We ran r2SCAN+U on K2Mn3V2O8(CO3) in P63/m (at 600 K) and found that its lattice thermal conductivity is 1.4 W/mK, its isotope-pure lattice thermal conductivity (LTC) is 1.4 W/mK, its lattice thermal conductivity including grain-boundary scattering (100 nm grains) is 1.3 W/mK, its lattice thermal diffusivity (D_lat) is 0.52 mm²/s, its ρc_v is 2.72 MJ/(m³ K) and its heat-capacity-weighted mean anharmonic linewidth relative to frequency (%) is 6.9.
When walstromite (BaCa2Si3O9) (at 300 K) is calculated with r2SCAN, the lattice thermal conductivity is 2.4 W/mK, the isotope-pure lattice thermal conductivity (LTC) is 2.4 W/mK, the lattice thermal conductivity including grain-boundary scattering (100 nm grains) is 1.8 W/mK, the lattice thermal diffusivity (D_lat) is 1.1 mm²/s, the ρc_v is 2.15 MJ/(m³ K) and the heat-capacity-weighted mean anharmonic linewidth relative to frequency (%) is 2.1.
When CrWO3 in P21/c (at 600 K) is calculated with r2SCAN+U, the phonon thermal conductivity along the a axis is 5.0 W/mK, the lattice thermal conductivity along the b axis is 4.9 W/mK and the κ_lat (c axis) is 4.3 W/mK.
When YBiO3 in Pnma (at 600 K) is calculated with r2SCAN, the phonon thermal conductivity along the a axis is 2.4 W/mK, the lattice thermal conductivity along the b axis is 2.4 W/mK and the κ_lat (c axis) is 2.7 W/mK.
When 33R-SiC (at 300 K) is calculated with r2SCAN, the lattice thermal conductivity is 350 W/mK, the isotope-pure lattice thermal conductivity (LTC) is 390 W/mK, the lattice thermal conductivity including grain-boundary scattering (100 nm grains) is 86 W/mK, the lattice thermal diffusivity (D_lat) is 160 mm²/s, the ρc_v is 2.14 MJ/(m³ K) and the heat-capacity-weighted mean anharmonic linewidth relative to frequency (%) is 0.14. Measurements on SiC (6H, P63mc) find a thermal conductivity of 5 W/(cm K).
We ran r2SCAN on rock-salt ScS in Fm-3m (at 600 K) (remark: metallic, and in good metals electrons carry most of the heat; by r2SCAN, their part is 22 W/(m K) at 300 K; the lattice part leaves out scattering by electrons, so may be too high) and found that its lattice thermal conductivity is 16 W/mK, its isotope-pure lattice thermal conductivity (LTC) is 16 W/mK, its lattice thermal conductivity including grain-boundary scattering (100 nm grains) is 8.5 W/mK, its lattice thermal diffusivity (D_lat) is 7.2 mm²/s, its ρc_v is 2.28 MJ/(m³ K) and its heat-capacity-weighted mean anharmonic linewidth relative to frequency (%) is 4.3.
When Ta2RuPtSn2 in I-42d (at 300 K) is calculated with r2SCAN, the phonon thermal conductivity along the a axis is 12 W/mK, the lattice thermal conductivity along the b axis is 12 W/mK and the κ_lat (c axis) is 12 W/mK.
When MnSbS2Br in C2/m (at 300 K) is calculated with r2SCAN+rVV10, the phonon thermal conductivity along the a axis is 1.1 W/mK, the lattice thermal conductivity along the b axis is 2.3 W/mK and the κ_lat (c axis) is 1.2 W/mK.